DFT results

MACE-MPA-0 (machine-learned potential) gives Se substituting for Br in CrAsBr [P3m1] (1 in 9) (remark: doubtful: it includes the strain energy of another functional's geometry) a substitution energy of 0.77 eV.
PBEsol gives Ta substituting for Sr in SrGa2H2 [P-3m1] (1 in 8) (remark: doubtful: it includes the strain energy of another functional's geometry) a substitution energy of 4.88 eV.